Computed values

With DFT-PBEsol, we obtain for O6Ru2Sr in P-31m, #162 (-0.8% (10-10) biaxial strain) a volume of 13.3 Å³/atom.
Calculations on CdSe7Y4 in Cm, #8 with DFT (LDA) yield a formation energy of -1.69 eV/atom.
Calculations on In2O3 in Pbcn (+3% biaxial strain in the (010) plane, other dimensions held) with DFT-HSE06 yield a computed band gap of 2.08 eV. In the lab, unstrained In2O3 (Ia-3) shows a band gap of 2.8 eV (indirect).
Calculations on cubic spinel CdIn2O4 (+2% (110) biaxial strain) with DFT-PBEsol yield an energy relative to the unstrained cell of 7.322 meV/atom and a mean in-plane stress, positive in tension of 4.229 GPa.
With DFT-PBEsol, we obtain for B2FeInO6 in R-3, #148 (remark: not the ground state) a formation energy of -1.95 eV/atom.
Calculations on Au4RhRu3 in C222, #21 with DFT-r2SCAN yield a volume of 15.4 Å³/atom.
Calculations on GeInTe2 in R-3m, #166 with vdW-DF2 (remark: without LO-TO splitting) yield a highest zone-center phonon of 118 cm-1.
With DFT (LDA), we obtain for SnGe4C in I-4m2 (at 1 GPa) a lowest optical phonon at the zone centre (negative if imaginary) of 55.70 cm⁻¹.
Calculations on CGa2Re2Y in P4/mmm, #123 (at the lattice parameters of YMn2Ga2C) with DFT-r2SCAN yield a lowest optical phonon at the zone centre (negative if imaginary) of 84.76 cm⁻¹.
With HSE12, we obtain for As2In3NaTe2 in P-4m2, #115 a computed smallest direct gap of 1.208 eV.
With DFT-r2SCAN, we obtain for Zr5Li in P4/mmm a resistivity from phonons at 300 K (in the basal plane) of 59.03 μΩ cm, a resistivity from phonons at 300 K (along c) of 130.3 μΩ cm, an electron-phonon coupling constant λ of 1.083 and an electrons' mean free path at 300 K of 1.954 nm.
With DFT-PBEsol, we obtain for BRe in Pnma, #62 (remark: without LO-TO splitting) a highest zone-center phonon of 729 cm-1.
Calculations on Cu3IrMg2 in R-3m, #166 with DFT-r2SCAN yield a density of states within about 0.4 eV of the Fermi level of 0.418 states/eV per atom.
Calculations on STa3 in Pm-3n, #223 with SevenNet-l3i5 (machine-learned potential) yield a highest zone-centre vibration of the computed cell of 197.7 cm⁻¹.
With DFT-HSE06, we obtain for SiSrZn in P63/mmc, #194 a density of states within about 0.2 eV of the Fermi level of 0.126 states/eV per atom.
Calculations on AgBGeO4 in I-4, #82 with DFT-r2SCAN yield a lattice constant a of 4.872 Å, a lattice constant c of 7.034 Å, a density of 5.078 g/cm³ and a mean distance to the nearest neighbour of 1.641 Å.
With DFT-r2SCAN, we obtain for In2Na2S3Se in C2, #5 a volume of 27.4 Å³/atom.
Calculations on AlBiO3 in P4mm, #99 (at 10 gigapascals) with DFT-r2SCAN yield a volume of 10.4 Å³/atom.
With DFT-PBEsol, we obtain for NbNi2Si2 in I4/mmm, #139 a formation energy of -0.66 eV/atom.
Calculations on GeMgO3 in C2/m, #12 with DFT-r2SCAN yield a formation energy of -2.39 eV/atom. Measurements on GeMgO3 (phase not stated) find a formation enthalpy of -1208.3 kJ/mol (298 K).
With DFT-PBEsol, we obtain for RbBrF6 in R-3m a computed band gap of 3.95 eV.
With DFT-HSE06, we obtain for zinc blende MgSe in F-43m, #216 a computed band gap of 3.63 eV. As measured, MgSe (F-43m) has a band gap of 4.05 eV (zinc blende, 300 K).
With r²SCAN+D3(BJ), we obtain for S3Se3Sn2Ti in P3m1, #156 (at 2 gigapascals) a lattice constant a of 3.635 Å, a lattice constant c of 17.37 Å, a density of 5.166 g/cm³, a mean distance to the nearest neighbour of 2.567 Å and a mean distance from the Ti site to its 6 nearest neighbours of 2.515 Å.
With DFT-r2SCAN, we obtain for CeNiO3 in R-3c (remark: doubtful) a bulk modulus of 160 GPa.
With SCAN+rVV10, we obtain for Ba3In4O9 in R-3, #148 (at the lattice parameters of Ba3Sc4O9) a computed band gap of 2.53 eV.
Calculations on AgAl2B6 in P6/mmm, #191 with DFT-PBEsol yield a bulk modulus of 189 GPa.
With DFT-HSE06, we obtain for AsI5Sr4 in C2/m, #12 a volume of 43.0 Å³/atom.
With DFT-HSE06, we obtain for Al2Co5In in I4/mmm, #139 (remark: doubtful) a formation energy of -0.26 eV/atom.
With DFT-PBEsol, we obtain for AsB3N2 in P3m1, #156 (at 6 gigapascals) a resistivity at 300 K of 15.8 μΩ cm.
With DFT-PBEsol, we obtain for NbOsSb in F-43m, #216 (remark: doubtful: the gap is so narrow that the bands may be inverted) an electron effective mass of 0.28 m_e.
With DFT-r2SCAN, we obtain for GeSc2Te in R3m, #160 (remark: doubtful) a resistivity from phonons at 300 K (in the basal plane) of 43.55 μΩ cm, a resistivity from phonons at 300 K (along c) of 38.12 μΩ cm, an electron-phonon coupling constant λ of 0.112 and an electrons' mean free path at 300 K of 18.34 nm.
With r²SCAN+D3(BJ), we obtain for Mo3Nb2 in R-3m, #166 (at 4 gigapascals) a density of states within about 0.2 eV of the Fermi level of 0.534 states/eV per atom.